SiMeCl3 adsorbed on hydroxylated monoclinic ZrO2(-111), with 4.5 bridging OH per nm² (coverage 0.75 per nm², reacted: split into SiCH3Cl2 (on O and Zr) and Cl (on Zr), 1 Si-Cl bond opened) was studied in ωB97M-V//r²SCAN+rVV10 (remark: not checked against measurements; other products may be lower), where its adsorption energy with surface reaction, referenced to the gas-phase molecule (exothermic negative) equals -2.57 eV.
Within B3LYP-D4/C-PCM, the intermediate in the aqueous cleavage of the Si-N bond of Si(NH2)3-NHSiF3 (a cluster model of silicon nitride) by F⁻ (3 further explicit waters, etchant at 1 mol/L, associative path; at this point: adduct) is found to have a silicon–nitrogen separation along the bond to the leaving group of 1.888 angstrom, a silicon–fluorine distance in the new bond of 1.771 angstrom and an angle between the newly bound group and the leaving group at the reaction center of 180 degrees.
The recoil ejection of SiCl from the surface of pristine Si(100) in the p(2×2) buckled-dimer reconstruction after an uptake of 3.4 Cl atoms nm⁻² (T = 0 K, supercell area 1.18 nm², one trajectory following a 9.252 eV outward normal recoil of the whole SiCl species, with its Si atom 1.94 Å deeper than the topmost atom and 3 Si–Si bonds to the surface) was studied in r²SCAN molecular dynamics, where its maximum restoring force on SiCl equals 4.61 eV/Å, its height gain of the SiCl at peak restoring force equals 1.09 angstrom, its polar emission angle of SiCl on clearing the surface equals 23 degrees, its lateral kinetic energy of SiCl as it clears the surface equals 0.11 eV, its kinetic part of the SiCl rovibrational energy at escape equals 0.54 eV and its kinetic energy in the slab upon escape of the SiCl species equals 0.98 eV.
A complex of a Sn-for-Hf substitution and an interstitial N atom in monoclinic HfO$_2$ (charge state +1, C1 symmetry) was studied in RPBE at r²SCAN's lattice, where its smallest bond length r(N–O) at the defect centre equals 1.467 angstrom.
Li$_2$PtIn [F$\bar{4}$3m, cubic] (r2SCAN-relaxed structure) was studied in PBEsol + Boltzmann transport with a constant mean free path (remark: the same calculation in r2SCAN missed its lab check; the mean Hall coefficient's sign depends on the scattering that is assumed), where its low-field ordinary Hall constant at 295 K (positive if hole-like) equals -0.207 ×10⁻¹⁰ m³/C.
Tetrakis(dimethylamido)molybdenum adsorbed on a full inhibitor layer of acetic acid (bound by AcOH + NH2* → C2H3O2* + NH3; 4.3 per nm²), less one molecule per cell, on amorphous Si$_3$N$_4$ with 4.3×10¹⁴ cm⁻² NH$_2$ and 4.3×10¹⁴ cm⁻² NH (1.16 nm² surface unit cell) was studied in optB88-vdW//r²SCAN+rVV10 (remark: not checked against measurements; one patch of a glass that a learned potential made; the slab has a lower form), where its energy of molecular adsorption, with negative values meaning bound equals -1.03 eV.
Within harmonic transition-state theory on optB88-vdW//rev-vdW-DF2, the CCHO* + O* → CCO* + OH* step on the (10$\bar{1}$5) surface of Ru (remark: the same calculation in rev-vdW-DF2 missed its lab check on barriers) is found to have a 200 °C forward rate constant per site at unit coverages, log10(k/s⁻¹) of -8.6, a 300 °C forward rate constant per site at unit coverages, log10(k/s⁻¹) of -4.8, a 400 °C forward rate constant per site at unit coverages, log10(k/s⁻¹) of -2.0 and a log10 of the reverse reaction rate per site in s⁻¹ at unit coverages and 300 °C of -1.3.
Within PBEsol, wurtzite-structure Al$_{0.75}$Sc$_{0.25}$N with 16.7% of its cation sites occupied by Y ((0001) film, -1% biaxial strain, Al$_{28}$Sc$_{12}$Y$_8$N$_{48}$ SQS cell, homogeneous polarization switching via the h-BN-like structure) (remark: the same calculation in r2SCAN+rVV10 missed its lab check; real films switch at far lower fields) is found to have a theoretical intrinsic coercivity from the steepest slope of the polarization-reversal path, forward of 22.1 MV/cm and an intrinsic E$_c$ from the steepest slope of the path (backward) of 22.6 MV/cm.
an isolated pair of neutral Cr and Ta atoms (lowest electronic state found, relative to the separate atoms) was studied in scalar-relativistic MP2 (remark: not checked against measurements), where its interatomic potential energy U(r) at r = 0.4 Å equals 4374.5 eV, its interatomic potential energy U(r) at r = 0.45 Å equals 3035.2 eV, its interatomic potential energy U(r) at r = 0.5 Å equals 2161.9 eV, its interatomic potential energy U(r) at r = 0.6 Å equals 1163.8 eV, its interatomic potential energy U(r) at r = 0.7 Å equals 642.5 eV and its interatomic potential energy U(r) at r = 0.8 Å equals 355.9 eV.
Within ωB97M-V//ωB97X-D3(BJ), the gas-phase dissociation RhCp(thf) → RhCp + THF (thf: tetrahydrofuran) (remark: not checked against measurements) is found to have a bond dissociation energy at 0 K of 0.76 eV.
the gas-phase reaction NbBr5 → NbBr4 + Br was studied in a collision-limit estimate on r²SCAN-D4//PBE0-D3(BJ) (remark: not checked against measurements), where its log₁₀ of the upper-bound high-pressure-limit rate coefficient in s⁻¹ at 200 °C equals -8.2, its log₁₀ of the upper-bound high-pressure-limit rate coefficient in s⁻¹ at 300 °C equals -3.8 and its log₁₀ of the upper-bound high-pressure-limit rate coefficient in s⁻¹ at 400 °C equals -0.8.
Within optB88-vdW//rev-vdW-DF2, V$_3$Al [Pm$\bar{3}$n, cubic] (remark: not checked against measurements; has imaginary modes) is found to have a harmonic formation free energy at 200 °C of -0.135 eV/atom, a harmonic formation free energy at 300 °C of -0.137 eV/atom and a harmonic formation free energy at 400 °C of -0.139 eV/atom.
the elementary step Mo(NH$_3$)F$_6$* → Mo(NH$_3$)F$_5$* + F* on β-Mo$_2$N(001) (Mo/N termination) was studied in harmonic transition-state theory on optB88-vdW//rev-vdW-DF2 (remark: the same calculation in rev-vdW-DF2 missed its lab check on barriers; the program warned about an electronic state), where its log10(k$_f$/s⁻¹) at 200 °C equals 11.6, its log10(k$_f$/s⁻¹) at 300 °C equals 11.9, its log10(k$_f$/s⁻¹) at 400 °C equals 12.2 and its log10 of the reverse reaction rate per site in s⁻¹ at unit coverages and 300 °C equals 7.1.
Within r2SCAN, an O atom (bonded to 3 In and 1 Zn; 2.65 Å from the defect) at interstitial H (charge +1; as a hydroxyl; nearest metals Zn at 2.2 Å, In at 2.5 Å, In at 2.6 Å, Ga at 2.6 Å and In at 2.7 Å) in am-InGaZnO$_4$ (remark: not checked against measurements; a learned potential made the glass; without the cell's charged background, about 0.2 eV higher per unit of positive charge; with the core hole its sign may differ) is found to have an initial-state oxygen 1s core-electron binding energy minus its mean value in the film without defects of -0.13 eV and a change in the atom's initial-state O 1s binding energy on introducing the defect of 0.15 eV.
the reaction TaCp(NH)(CO)* → TaCp(CO)* + NH* on N-terminated ε-TaN(10-11) was studied in harmonic transition-state theory on RPBE//rev-vdW-DF2 (remark: the saddle has no imaginary mode on a rigid slab; the barrier may be too low, as DFT didn't follow the whole path), where its log10(k$_f$/s⁻¹) at 200 °C equals 9.7, its log10(k$_f$/s⁻¹) at 300 °C equals 10.3, its log10(k$_f$/s⁻¹) at 400 °C equals 10.7 and its log10 of the reverse reaction rate per site in s⁻¹ at unit coverages and 300 °C equals 4.3.
a shorted capacitor of wurtzite AlN (0001) between Pd(111) electrodes (8 cation planes thick, fcc Pd strained to fit the film, abrupt single-domain model) was studied in TASK on r²SCAN+rVV10 geometries (remark: the same calculation in r2SCAN+rVV10 missed its lab check; includes any change in the interface's bonding), where its change in electron Schottky barrier height on polarization reversal (P away from minus toward the electrode) equals 0.43 eV.
HCHO adsorbed on Si-terminated t-MoSi$_2$(112) was studied in detailed balance with unit sticking on optB88-vdW//rev-vdW-DF2 (remark: the same calculation in rev-vdW-DF2 missed its lab check on binding energies), where its log10 k$_{des}$ (s⁻¹) at 200 °C equals -1.1, its log10 k$_{des}$ (s⁻¹) at 300 °C equals 2.1 and its log10 k$_{des}$ (s⁻¹) at 400 °C equals 4.3.
Al on Sn's site next to a vacancy of O in rutile SnO2 [P42/mnm] (charge +2, spin 1/2, about Cs symmetry, nucleus: Sn with 6 O at 2.04 to 2.13 Å, 4.61 Å from the atom with the most spin, mean of 2 alike) was studied in r²SCAN on HSE06 geometries (remark: the isotropic part lacks core polarization), where its a$_{iso}$(¹¹⁹Sn) equals 47.8 MHz and its axial hyperfine parameter b(¹¹⁹Sn) in A∥ = a + 2b equals -1.80 MHz.
An O-for-N substitution in GaN (defect charge +1, point group C3v) was studied in r2SCAN, where its mean O–Ga distance (defect O to 4 Ga neighbours) equals 2.029 angstrom and its net integrated spin magnetization equals 0 Bohr magnetons.
A surface Si atom (bonded to 3 Co and 2 Si, and to Al of the adsorbate; level with the adsorbate-free surface's top heavy atom; one of 2 alike) beside reacted AlMe2Cl (split into CH3AlCl (on Co and Si) and CH3 (on Si)) on clean Si-Co-Si trilayer-terminated CoSi$_2$(111) (θ = 0.91 nm⁻²) was studied in r²SCAN ΔSCF on r²SCAN+rVV10 geometries (remark: its lab check passed, but had no case like this; other products may be lower), where its Si 2p3/2 core-level binding energy relative to E$_F$ (calibrated against one experimental peak) equals 98.66 eV, its XPS chemical shift of Si 2p3/2 from the substrate component equals -0.73 eV, its initial-state component of the Si 2p3/2 binding energy shift with respect to the substrate line equals -0.49 eV and its core-hole screening contribution to the Si 2p3/2 BE shift relative to the substrate signal equals -0.24 eV.
Within r²SCAN+rVV10, NH$_3$ on wurtzite-type ZnO(10$\bar{1}$0) bearing 3.0 singly coordinated OH, 3.0 bridging OH and 3.0 molecular H$_2$O per nm² (molecular adsorbate, areal density 0.75 nm⁻²) is found to have a shortest H···N hydrogen-bond distance (surface O-H donor) of 1.59 angstrom and a largest change in nitrogen-hydrogen bond length on adsorption of 0.015 angstrom.
Within HSE06, a Ta-for-B substitution in BN [F$\bar{4}$3m, cubic] is found to have a zero-phonon energy for electron capture at a centre of charge +2 of 3.34 eV, a lattice relaxation energy for electron capture by the +2 charge state of 0.49 eV, a mean phonon energy ħω for electron capture at q = +2 of 131 meV, a HR factor S, lower limit (e⁻ capture, charge state +2) of 3.8, a classical electron capture barrier ΔE$_b$ (initial charge +2) of 4.12 eV and a peak photon energy emitted if electron capture by the +2 charge state is radiative of 2.85 eV.
Within ωB97M-V//ωB97X-D3(BJ), the gas-phase dissociation Ti(OEt)3⁺ → Ti(OEt)2 + OEt⁺ (rearranged) (remark: not checked against measurements) is found to have an E$_{diss}$ at 0 K of 4.22 eV.
a TiO$_2$/SiO$_2$ superlattice (rutile phase, (110) stacking) (2 and 2 cation planes in turn, stress-free, space group Pma2) was studied in PBEsol (remark: not checked against measurements), where its calculated band gap E$_g$ equals 1.34 eV.